Computed values

When Ba3CaPd2O6 (C2) is calculated with DFT (r2SCAN), the mean distance from Ba to its 7 nearest neighbours is 2.749 Å and the mean distance from Ca to its 7 nearest neighbours is 2.601 Å.
We ran hybrid DFT (HSE06) on BaGaF5 (C2/c) and found that its mean distance from Ba to its 7 nearest neighbours is 2.624 Å.
When BaCaPdO3 (C2/c) is calculated with DFT (r2SCAN), the mean distance from Ba to its 7 nearest neighbours is 2.669 Å and the mean distance from Ca to its 7 nearest neighbours is 2.627 Å.
When BaAlNbO5 (C2/c) is calculated with hybrid DFT (HSE06), the mean distance from Ba to its 7 nearest neighbours is 2.677 Å.